Relaxed structures from a DFT study of these cases:
- an O vacancy with added 2 F near the interface of monoclinic HfO2(001) on amorphous SiO2
- an O vacancy near the interface of monoclinic HfO2(001) on amorphous SiO2

They can include metastable forms and reference structures, such as a clean host or a free molecule. Learned potentials proposed many of the starting structures, and made any amorphous part.

A periodic cell (F2Hf50O177Si39), relaxed in r2SCAN:
268
Lattice="11.4649 0 0 0.1224 11.5557 0 0 0 26.6217" pbc="T T T"
O 10.53 1.813 0.096
O 0.532 4.066 0.07
O 2.876 8.608 0.117
O 7.926 8.789 0.13
O 3.468 11.279 0.094
O 1.249 6.703 0.219
F 5.391 7.653 0.235
O 6.119 4.235 0.307
O 2.775 2.243 0.493
O 9.66 5.273 0.536
O 0.585 9.289 0.528
O 7.467 0.219 0.663
Hf 5.688 11.395 0.72
Hf 3.499 6.74 1.004
Hf 9.972 9 0.975
Hf 0.795 2.22 1.23
Hf 7.763 4.467 1.23
Hf 9.148 0.772 1.405
Hf 4.712 3.197 1.378
O 3.4 4.775 1.646
Hf 0.131 5.569 1.595
Hf 2.429 10.083 1.56
Hf 6.776 7.946 1.71
O 1.199 0.294 1.773
O 8.318 2.667 1.775
O 5.876 9.708 1.914
O 10.63 7.346 1.995
F 5.294 6.29 2.063
O 5.476 1.441 2.37
O 7.786 6.164 2.417
O 10.142 10.661 2.405
O 0.887 3.761 2.56
O 3.356 8.346 2.579
O 10.822 1.728 2.74
O 8.569 8.671 2.678
O 6.319 3.992 2.811
O 1.713 6.295 2.796
O 3.883 10.97 2.772
O 3.57 2.859 3.245
O 10.344 5.126 3.246
O 8.19 0.576 3.298
O 1.281 9.729 3.283
Hf 7.141 2.287 3.687
Hf 2.599 4.597 3.687
Hf 9.479 6.975 3.702
O 6.135 7.752 3.692
Hf 0.345 11.547 3.657
Hf 4.87 9.37 3.789
Hf 3.984 1.05 4.036
Hf 6.272 5.715 4.119
Hf 1.784 7.928 4.144
Hf 8.667 10.305 4.093
Hf 10.851 3.344 4.162
O 1.942 0.794 4.401
O 4.291 5.418 4.444
O 6.651 10.184 4.436
O 8.849 3.05 4.492
O 11.225 7.571 4.549
O 5.869 1.333 5.048
O 10.557 10.55 5.047
O 1.309 3.633 5.102
O 8.206 5.929 5.087
O 3.661 8.251 5.169
O 11.153 1.47 5.337
O 8.939 8.395 5.348
O 6.584 3.797 5.37
O 2.046 6.082 5.411
O 4.368 10.737 5.363
O 3.594 2.039 5.913
O 1.366 8.962 5.932
O 8.297 11.285 5.948
O 10.491 4.378 5.962
O 5.941 6.538 6.062
Hf 1.594 1.739 6.289
Hf 8.46 4.07 6.331
Hf 10.842 8.625 6.333
Hf 6.29 10.984 6.31
Hf 3.916 6.356 6.38
Hf 9.91 0.424 6.714
Hf 5.318 2.762 6.713
Hf 0.764 5.066 6.787
Hf 7.678 7.342 6.757
Hf 3.107 9.656 6.753
O 2.129 11.444 7.038
O 8.956 2.242 7.118
O 4.336 4.525 7.125
O 6.683 9.113 7.062
O 11.305 6.858 7.224
O 10.882 10.277 7.646
O 6.213 1.061 7.663
O 1.647 3.354 7.713
O 8.57 5.66 7.754
O 3.999 7.952 7.771
O 4.779 10.526 7.939
O 0.098 1.295 7.953
O 7.007 3.638 7.987
O 2.435 5.921 8.042
O 9.338 8.202 8.014
O 8.835 0.094 8.529
O 4.28 2.438 8.548
O 2.011 9.306 8.517
O 11.15 4.715 8.625
O 6.667 7.042 8.676
Hf 7.91 1.882 8.899
Hf 5.662 8.808 8.938
Hf 1.084 11.116 8.881
Hf 3.314 4.21 8.976
Hf 10.221 6.523 9.059
Hf 4.7 0.603 9.289
Hf 9.381 9.832 9.35
Hf 0.157 2.899 9.374
Hf 7.096 5.213 9.428
Hf 2.491 7.556 9.456
O 2.702 0.259 9.667
O 7.387 9.55 9.704
O 9.633 2.449 9.864
O 5.089 4.901 9.852
O 0.521 7.111 9.912
O 11.26 10.126 10.206
O 6.591 0.841 10.252
O 2.021 3.175 10.306
O 8.96 5.386 10.397
O 4.43 7.735 10.393
O 0.454 0.993 10.548
O 7.326 3.297 10.531
O 5.133 10.231 10.513
O 2.824 5.603 10.639
O 9.681 7.924 10.72
O 4.315 1.613 11.08
O 2.109 8.84 11.113
O 8.966 10.95 11.137
O 11.249 3.87 11.263
Hf 2.308 1.207 11.533
O 6.711 6.113 11.521
Hf 9.21 3.631 11.589
Hf 4.706 5.92 11.63
Hf 7.055 10.462 11.595
Hf 0.111 8.252 11.707
Hf 6.13 2.195 11.793
Hf 10.748 11.532 11.833
Hf 3.854 9.465 11.903
Hf 1.552 4.589 12.037
Hf 8.41 7.029 12.372
O 7.515 8.754 12.357
O 3.023 11.142 12.356
O 5.003 3.85 12.488
O 1.459 6.877 12.571
O 10.998 9.832 12.714
O 9.637 1.655 12.794
O 7.207 0.666 12.877
O 2.535 2.885 12.852
O 7.605 3.072 13.048
O 4.006 7.712 13.008
O 0.694 0.659 13.148
O 9.35 4.935 13.096
O 5.458 10.501 13.086
O 10.482 7.069 13.166
O 3.284 5.391 13.275
Si 3.994 3.094 13.546
O 4.774 1.588 13.617
Si 8.248 1.703 13.645
Si 2.712 6.884 13.592
O 0.476 4.78 13.663
Si 10.586 5.584 13.94
Si 5.03 0.036 14.245
O 1.596 9.823 14.266
O 8.079 6.938 14.357
Si 0.833 11.293 14.467
O 3.883 3.52 15.057
O 2.29 7.4 15.072
O 3.93 11.009 15.088
O 10.788 11.039 15.058
O 8.201 1.672 15.27
O 6.14 0.233 15.391
O 10.406 5.395 15.543
Si 1.591 8.793 15.534
O 8.936 9.141 15.545
O 1.531 0.416 15.713
Si 8.225 7.679 15.765
O 11.501 8.636 15.928
Si 10.339 9.784 15.997
Si 6.891 1.377 16.233
Si 2.901 11.111 16.313
O 5.994 2.729 16.429
O 6.763 7.845 16.415
Si 4.604 3.578 16.488
O 2.418 9.593 16.692
O 4.787 5.153 16.784
O 9.046 6.931 16.98
Si 10.262 5.873 17.078
O 3.527 2.964 17.514
O 10.24 10.323 17.502
O 3.424 0.31 17.575
O 0.168 6.581 17.572
O 7.212 0.777 17.7
O 4.571 7.708 17.66
Si 6.083 8.315 17.785
Si 4.209 6.144 17.933
O 6.32 9.903 17.862
O 2.63 5.978 18.121
O 10.015 4.71 18.227
Si 3.083 1.684 18.377
O 1.507 1.694 18.702
Si 7.036 11.078 18.713
Si 1.217 6.372 18.775
Si 10.069 10.578 19.073
O 6.654 7.703 19.192
O 4.983 5.665 19.269
O 8.471 10.677 19.373
O 10.742 0.369 19.46
O 1.365 7.723 19.633
O 3.986 1.735 19.698
Si 10.717 4.39 19.689
O 0.663 5.188 19.726
Si 0.387 1.467 19.855
O 10.761 9.373 19.916
O 5.95 11.38 19.87
O 11.022 2.838 19.98
Si 6.148 6.44 20.067
O 7.395 5.468 20.339
Si 0.745 8.919 20.497
O 1.824 10.14 20.458
Si 4.829 0.788 20.69
O 9.807 4.866 20.945
O 1.185 1.011 21.216
O 5.853 1.713 21.516
O 5.475 6.823 21.504
O 3.686 -0.001 21.565
Si 8.34 5.02 21.572
Si 2.203 11.246 21.596
O 5.218 4.187 21.992
O 0.572 8.475 22.052
O 7.754 3.601 22.159
Si 6.255 3 22.382
Si 5.044 5.692 22.58
O 8.315 6.191 22.72
O 1.727 10.605 23.032
O 3.564 5.84 23.15
Si 0.763 9.322 23.417
O 6.079 2.464 23.911
O 6.023 5.79 23.867
Si 7.396 6.593 24.013
O 10.79 9.797 23.96
O 10.122 0.686 24.332
O 7.091 8.151 24.271
O 11.323 2.946 24.414
O 1.72 4.756 24.425
O 8.287 10.369 24.513
O 3.57 1.368 24.595
Si 3.256 5.167 24.601
O 1.35 8.389 24.605
O 10.687 5.444 24.759
Si 9.81 10.745 24.806
Si 4.825 2.393 24.908
O 4.125 3.836 24.919
Si 0.347 4.34 25.082
Si 11.125 1.57 25.196
O 8.137 6.02 25.346
Si 7.26 9.392 25.32
O 1.142 0.976 25.633
O 5.958 10.23 25.729
O 3.594 6.163 25.78
Si 9.691 6.188 25.787
Si 2.764 1.033 25.967
O 10.173 7.691 26.003
Si 1.377 8.205 26.207
O 5.247 1.835 26.391
O 9.978 10.748 26.425

A periodic cell (F2Hf50O177Si39, charge +1, net moment 1 μB), relaxed in r2SCAN:
268
Lattice="11.4649 0 0 0.1224 11.5557 0 0 0 26.6217" pbc="T T T"
O 10.517 1.876 0.143
O 0.638 4.099 0.102
O 2.852 8.649 0.112
O 7.972 8.976 0.149
O 3.438 11.326 0.08
O 6.148 4.106 0.348
F 7.331 6.469 0.267
O 1.157 6.804 0.285
O 9.69 5.284 0.425
O 2.821 2.301 0.54
O 0.566 9.364 0.517
O 7.446 0.251 0.661
Hf 5.689 11.339 0.666
F 5.121 7.234 0.897
Hf 9.978 9.046 0.963
Hf 3.173 6.723 1.107
Hf 0.809 2.238 1.245
Hf 7.75 4.564 1.243
Hf 9.12 0.817 1.411
Hf 4.735 3.156 1.399
Hf 11.497 5.558 1.596
Hf 2.407 10.116 1.554
Hf 6.906 7.901 1.653
O 1.2 0.316 1.796
O 8.322 2.716 1.821
O 3.633 4.878 1.827
O 5.867 9.647 1.858
O 10.579 7.354 2.022
O 5.474 1.441 2.399
O 10.114 10.681 2.423
O 0.884 3.783 2.58
O 7.778 6.114 2.649
O 3.239 8.351 2.601
O 8.553 8.652 2.726
O 10.824 1.74 2.762
O 6.279 4.026 2.849
O 1.699 6.273 2.776
O 3.889 10.943 2.767
O 8.15 0.567 3.306
O 3.511 2.816 3.264
O 10.314 5.111 3.256
O 1.24 9.735 3.294
O 5.866 7.519 3.439
Hf 7.146 2.302 3.674
Hf 2.623 4.583 3.716
Hf 9.473 6.968 3.747
Hf 4.862 9.307 3.712
Hf 0.329 11.548 3.666
Hf 3.988 1.024 4.037
Hf 8.662 10.304 4.093
Hf 10.854 3.33 4.173
Hf 6.325 5.657 4.217
Hf 1.765 7.94 4.158
O 1.941 0.757 4.43
O 8.853 3.04 4.532
O 4.313 5.365 4.51
O 6.653 10.013 4.454
O 11.232 7.547 4.585
O 5.872 1.303 5.053
O 1.306 3.606 5.128
O 10.546 10.532 5.067
O 8.231 5.921 5.206
O 3.652 8.226 5.171
O 11.145 1.453 5.351
O 6.601 3.771 5.412
O 2.042 6.059 5.414
O 8.94 8.38 5.378
O 4.372 10.692 5.352
O 3.601 2.012 5.933
O 8.277 11.281 5.938
O 10.498 4.369 5.99
O 1.371 8.949 5.97
O 5.946 6.594 6.078
Hf 1.597 1.715 6.287
Hf 10.842 8.611 6.349
Hf 6.277 10.947 6.292
Hf 8.48 4.048 6.369
Hf 3.921 6.341 6.372
Hf 9.899 0.405 6.713
Hf 5.326 2.724 6.718
Hf 0.768 5.044 6.793
Hf 7.702 7.332 6.811
Hf 3.128 9.64 6.753
O 4.357 4.51 7.146
O 6.697 9.105 7.106
O 2.13 11.414 7.058
O 8.976 2.226 7.152
O 11.312 6.841 7.253
O 6.215 1.028 7.674
O 1.653 3.339 7.727
O 10.886 10.264 7.669
O 8.573 5.637 7.825
O 3.997 7.936 7.786
O 4.776 10.509 7.947
O 0.1 1.281 7.957
O 7.012 3.614 8.015
O 2.44 5.904 8.047
O 9.348 8.19 8.024
O 8.835 0.082 8.528
O 4.291 2.415 8.562
O 2.036 9.29 8.598
O 11.163 4.698 8.666
O 6.663 7.028 8.719
Hf 7.914 1.865 8.913
Hf 5.665 8.795 8.944
Hf 1.083 11.107 8.88
Hf 3.325 4.175 8.958
Hf 10.23 6.51 9.076
Hf 4.709 0.583 9.292
Hf 9.378 9.826 9.347
Hf 0.156 2.868 9.375
Hf 2.482 7.497 9.435
Hf 7.101 5.191 9.452
O 2.709 0.243 9.667
O 7.387 9.57 9.699
O 9.636 2.428 9.9
O 5.073 4.889 9.871
O 0.512 7.117 9.948
O 11.27 10.1 10.237
O 6.59 0.838 10.269
O 2.044 3.113 10.302
O 4.392 7.722 10.43
O 0.461 0.968 10.541
O 8.965 5.394 10.451
O 5.147 10.215 10.527
O 7.332 3.292 10.553
O 2.781 5.572 10.646
O 9.634 7.957 10.692
O 4.321 1.575 11.108
O 8.969 10.975 11.124
O 2.097 8.787 11.186
O 11.281 3.785 11.313
Hf 2.317 1.155 11.532
O 6.692 6.083 11.531
Hf 9.223 3.631 11.62
Hf 4.699 5.907 11.638
Hf 7.074 10.486 11.586
Hf 11.474 8.367 11.688
Hf 10.604 0.044 11.848
Hf 6.131 2.202 11.805
Hf 1.617 4.476 11.984
Hf 3.96 9.444 11.962
Hf 8.372 7.032 12.345
O 7.469 8.749 12.322
O 3.002 11.058 12.321
O 4.962 3.832 12.513
O 1.54 7.278 12.613
O 10.931 9.909 12.75
O 9.631 1.673 12.841
O 7.207 0.688 12.893
O 2.528 2.833 12.878
O 0.706 0.663 13.143
O 7.604 3.098 13.064
O 9.434 4.933 13.11
O 10.444 7.158 13.113
O 4.12 7.709 13.081
O 5.471 10.5 13.101
O 3.216 5.453 13.22
O 0.605 5.111 13.535
O 4.764 1.553 13.65
Si 3.991 3.036 13.577
Si 2.776 6.957 13.647
Si 8.232 1.73 13.684
Si 10.626 5.702 13.9
Si 5.043 0.012 14.289
O 8.036 6.915 14.308
O 1.59 9.842 14.28
Si 0.834 11.309 14.481
O 3.855 3.541 15.054
O 2.337 7.431 15.125
O 3.941 10.951 15.099
O 10.802 11.054 15.101
O 8.177 1.704 15.302
O 6.152 0.23 15.42
O 10.529 5.494 15.494
O 8.943 9.102 15.472
Si 1.584 8.816 15.552
O 1.568 0.463 15.681
Si 8.174 7.671 15.715
O 11.489 8.618 15.888
Si 10.322 9.76 15.978
Si 6.869 1.396 16.272
O 6.717 7.905 16.345
Si 2.901 11.133 16.317
O 5.953 2.741 16.43
Si 4.572 3.611 16.495
O 2.365 9.641 16.722
O 4.745 5.192 16.754
O 8.946 6.855 16.908
Si 10.233 5.894 17.037
O 3.455 0.353 17.545
O 3.491 3.006 17.518
O 10.168 10.245 17.491
O 4.514 7.755 17.572
O 7.186 0.796 17.733
O 11.481 6.712 17.657
Si 6.036 8.329 17.737
Si 4.1 6.206 17.859
O 6.303 9.91 17.865
O 2.508 6.066 17.953
O 10.04 4.636 18.076
Si 3.073 1.707 18.369
O 1.495 1.673 18.667
Si 7.013 11.078 18.733
Si 1.152 6.403 18.756
O 6.577 7.652 19.121
Si 10.043 10.546 19.061
O 4.767 5.729 19.247
O 10.736 0.339 19.394
O 8.45 10.672 19.382
Si 10.695 4.351 19.568
O 0.647 5.143 19.634
O 3.974 1.755 19.687
O 1.363 7.691 19.69
Si 0.363 1.447 19.81
O 10.985 2.811 19.914
O 10.752 9.355 19.905
O 5.923 11.381 19.883
Si 6.027 6.401 19.995
O 7.219 5.329 20.14
Si 0.73 8.916 20.509
O 1.814 10.133 20.46
Si 4.811 0.812 20.69
O 9.715 4.877 20.738
O 1.15 1.01 21.18
Si 8.248 5.038 21.359
O 5.839 1.75 21.492
O 5.439 6.801 21.46
O 3.661 0.031 21.561
Si 2.182 11.262 21.582
O 7.737 3.658 22.098
O 5.19 4.198 22.075
O 0.53 8.505 22.068
O 8.209 6.351 22.331
Si 6.262 3.018 22.378
Si 5.075 5.727 22.618
O 1.706 10.642 23.028
O 3.627 5.901 23.268
Si 0.736 9.369 23.415
O 6.132 5.89 23.83
Si 7.549 6.642 23.8
O 6.144 2.418 23.895
O 10.775 9.854 23.979
O 10.152 0.76 24.345
O 7.296 8.166 24.274
O 1.905 4.426 24.402
O 11.19 3.074 24.477
O 8.287 10.499 24.51
O 3.57 1.471 24.594
O 1.326 8.431 24.599
Si 3.334 5.118 24.663
O 11.095 5.672 24.823
O 8.534 5.876 24.805
Si 9.819 10.83 24.818
Si 4.906 2.398 24.916
O 4.346 3.898 24.992
Si 0.489 4.358 25.1
Si 11.097 1.677 25.231
Si 7.331 9.44 25.289
O 1.147 1.148 25.682
Si 9.828 6.221 25.668
O 5.95 10.165 25.687
O 3.413 6.098 25.892
Si 2.79 1.122 25.974
O 10.134 7.753 26.011
Si 1.349 8.277 26.193
O 5.26 1.768 26.388
O 9.987 10.826 26.44

A periodic cell (F2Hf50O177Si39, charge +2), relaxed in r2SCAN:
268
Lattice="11.4649 0 0 0.1224 11.5557 0 0 0 26.6217" pbc="T T T"
O 10.524 1.872 0.144
O 0.649 4.093 0.104
O 2.865 8.641 0.119
O 7.981 8.97 0.148
O 3.445 11.318 0.085
O 6.156 4.097 0.348
F 7.338 6.463 0.263
O 1.167 6.801 0.289
O 9.702 5.281 0.428
O 2.834 2.291 0.548
O 0.581 9.36 0.523
Hf 5.701 11.328 0.65
O 7.457 0.24 0.669
F 5.132 7.214 0.917
Hf 9.99 9.042 0.957
Hf 3.181 6.715 1.107
Hf 0.819 2.232 1.24
Hf 7.76 4.561 1.234
Hf 9.133 0.811 1.407
Hf 4.744 3.15 1.395
Hf 11.508 5.554 1.591
Hf 6.918 7.9 1.645
Hf 2.418 10.11 1.555
O 1.208 0.308 1.803
O 8.328 2.71 1.823
O 3.635 4.866 1.832
O 5.867 9.638 1.856
O 10.592 7.351 2.027
O 5.486 1.441 2.407
O 10.129 10.677 2.431
O 0.896 3.779 2.582
O 7.792 6.111 2.645
O 3.249 8.346 2.61
O 8.563 8.652 2.725
O 10.834 1.738 2.762
O 6.29 4.027 2.847
O 1.708 6.273 2.785
O 3.896 10.939 2.778
O 8.166 0.564 3.312
O 3.525 2.811 3.282
O 10.328 5.109 3.26
O 1.256 9.73 3.317
O 5.886 7.519 3.449
Hf 7.153 2.295 3.661
Hf 2.631 4.576 3.711
Hf 9.484 6.964 3.737
Hf 4.871 9.299 3.708
Hf 0.337 11.541 3.662
Hf 3.997 1.015 4.036
Hf 8.674 10.299 4.088
Hf 10.863 3.324 4.164
Hf 6.337 5.654 4.205
Hf 1.776 7.931 4.162
O 1.95 0.755 4.436
O 8.861 3.04 4.53
O 4.322 5.372 4.505
O 6.661 10.02 4.451
O 11.241 7.549 4.592
O 5.88 1.294 5.059
O 1.312 3.591 5.135
O 10.56 10.518 5.078
O 8.238 5.916 5.205
O 3.662 8.216 5.181
O 11.149 1.445 5.348
O 6.604 3.764 5.408
O 2.049 6.044 5.418
O 8.943 8.374 5.379
O 4.374 10.675 5.364
O 8.289 11.273 5.944
O 3.611 1.982 5.962
O 10.506 4.364 5.993
O 1.39 8.908 6.022
O 5.958 6.58 6.088
Hf 1.605 1.7 6.281
Hf 10.849 8.607 6.346
Hf 6.287 10.949 6.282
Hf 8.487 4.047 6.351
Hf 3.936 6.338 6.357
Hf 9.911 0.405 6.703
Hf 5.34 2.72 6.71
Hf 0.773 5.032 6.779
Hf 7.71 7.333 6.799
Hf 3.147 9.631 6.763
O 4.344 4.497 7.136
O 6.692 9.098 7.102
O 2.106 11.375 7.051
O 8.986 2.229 7.15
O 11.315 6.828 7.258
O 6.229 1.026 7.678
O 1.664 3.337 7.733
O 10.9 10.263 7.682
O 8.581 5.642 7.823
O 4.004 7.921 7.799
O 0.107 1.284 7.955
O 7.02 3.621 8.008
O 2.442 5.905 8.05
O 9.359 8.193 8.023
O 4.782 10.51 7.95
O 8.851 0.096 8.526
O 4.344 2.434 8.592
O 11.181 4.698 8.684
O 6.673 7.036 8.735
O 2.103 9.3 8.738
Hf 7.922 1.874 8.902
Hf 3.326 4.152 8.941
Hf 5.676 8.8 8.935
Hf 1.095 11.1 8.88
Hf 10.236 6.502 9.06
Hf 4.724 0.581 9.283
Hf 9.389 9.844 9.319
Hf 0.161 2.854 9.368
Hf 7.112 5.19 9.432
Hf 2.482 7.44 9.418
O 2.711 0.333 9.6
O 7.402 9.601 9.673
O 9.64 2.429 9.91
O 5.065 4.913 9.858
O 0.498 7.165 9.968
O 6.607 0.85 10.274
O 2.056 3.083 10.302
O 11.281 10.083 10.256
O 8.968 5.391 10.44
O 0.465 0.958 10.536
O 7.328 3.304 10.549
O 4.364 7.749 10.467
O 5.179 10.224 10.518
O 2.756 5.559 10.647
O 9.578 7.97 10.698
O 4.335 1.52 11.142
O 8.988 10.988 11.11
O 11.29 3.749 11.335
Hf 2.329 1.129 11.509
O 6.685 6.067 11.54
O 2.09 8.485 11.536
Hf 9.223 3.647 11.616
Hf 4.704 5.885 11.623
Hf 7.102 10.521 11.554
Hf 11.328 8.405 11.685
Hf 6.142 2.21 11.804
Hf 10.604 0.087 11.858
Hf 1.622 4.426 11.971
Hf 4.09 9.434 12.009
O 2.892 10.897 12.108
O 7.382 8.752 12.292
Hf 8.316 7.047 12.361
O 4.943 3.829 12.501
O 1.642 7.45 12.496
O 10.879 9.946 12.767
O 7.217 0.702 12.897
O 9.64 1.686 12.863
O 2.529 2.806 12.892
O 0.738 0.656 13.141
O 7.615 3.114 13.061
O 9.463 4.967 13.091
O 10.403 7.232 13.141
O 4.169 7.701 13.145
O 5.469 10.543 13.101
O 3.192 5.468 13.194
O 0.645 5.314 13.424
Si 3.991 3.031 13.587
O 4.774 1.562 13.67
Si 8.235 1.746 13.698
Si 2.827 6.959 13.674
Si 10.636 5.758 13.882
Si 5.057 0.035 14.318
O 8 6.93 14.307
O 1.567 9.847 14.275
Si 0.823 11.318 14.492
O 3.861 3.574 15.048
O 2.258 7.42 15.093
O 3.921 10.966 15.064
O 10.787 11.077 15.103
O 8.17 1.718 15.312
O 6.16 0.226 15.447
O 10.583 5.499 15.466
O 8.928 9.114 15.46
Si 1.554 8.83 15.553
O 1.56 0.46 15.693
Si 8.17 7.68 15.72
O 11.465 8.644 15.9
Si 10.295 9.786 15.985
Si 6.872 1.406 16.298
Si 2.903 11.133 16.314
O 5.945 2.743 16.429
O 6.723 7.904 16.366
Si 4.569 3.621 16.503
O 2.379 9.631 16.703
O 4.749 5.2 16.763
O 8.971 6.846 16.872
Si 10.264 5.894 17.016
O 3.476 0.352 17.527
O 3.481 3.002 17.506
O 10.134 10.269 17.494
O 11.502 6.72 17.637
O 4.519 7.763 17.577
O 7.187 0.807 17.755
Si 6.04 8.338 17.756
O 2.516 6.074 17.948
Si 4.108 6.215 17.873
O 6.312 9.919 17.867
O 10.065 4.636 18.049
Si 3.08 1.699 18.365
O 1.503 1.641 18.66
Si 1.161 6.414 18.753
Si 7.013 11.081 18.753
O 6.579 7.662 19.137
Si 10.037 10.553 19.074
O 4.77 5.739 19.259
O 10.734 0.341 19.401
O 8.447 10.675 19.404
Si 10.706 4.354 19.552
O 0.652 5.155 19.626
O 3.985 1.753 19.677
O 1.371 7.704 19.681
Si 0.369 1.444 19.809
O 11.004 2.815 19.892
O 10.755 9.353 19.895
O 5.916 11.373 19.894
Si 6.032 6.406 20.009
O 7.221 5.33 20.139
Si 0.734 8.923 20.508
O 1.813 10.144 20.461
Si 4.811 0.814 20.696
O 9.716 4.873 20.714
O 1.15 1.018 21.184
Si 8.256 5.032 21.351
O 5.843 1.752 21.49
O 5.449 6.804 21.474
O 3.657 0.043 21.567
Si 2.18 11.27 21.587
O 7.748 3.652 22.091
O 5.201 4.198 22.081
O 0.535 8.507 22.066
O 8.224 6.341 22.329
Si 6.273 3.016 22.378
Si 5.087 5.726 22.628
O 1.705 10.646 23.031
O 3.64 5.898 23.28
Si 0.743 9.366 23.416
O 6.147 5.884 23.837
Si 7.566 6.633 23.797
O 6.156 2.413 23.895
O 10.782 9.842 23.988
O 10.166 0.753 24.345
O 7.318 8.159 24.27
O 1.919 4.414 24.406
O 11.197 3.072 24.478
O 8.296 10.5 24.514
O 3.581 1.461 24.598
O 1.339 8.43 24.601
Si 3.346 5.107 24.668
O 11.114 5.671 24.828
O 8.55 5.869 24.806
Si 9.829 10.826 24.818
Si 4.918 2.389 24.915
O 4.357 3.888 25.003
Si 0.502 4.353 25.099
Si 11.106 1.675 25.23
Si 7.345 9.431 25.281
O 1.157 1.151 25.693
Si 9.842 6.216 25.666
O 5.961 10.152 25.682
O 3.423 6.085 25.901
Si 2.8 1.115 25.976
O 10.147 7.748 26.016
Si 1.362 8.273 26.193
O 5.272 1.756 26.389
O 9.997 10.823 26.444
